Computed values

Compound; Space group; Method; Remark; Magnetic moment [μB per atom]
Sm2CoGa3; Pmm2; r²SCAN; 4f moments left out; 0.00
TaAl3B5; P-3m1; GGA-PBE; -; 0.00